First-principles data

Sm$_3$Lu$_3$MoTe$_2$ in Amm2 was studied in PBEsol, where its energy to lift an f electron into the empty bands, in the Hubbard-I limit equals 5.4 eV.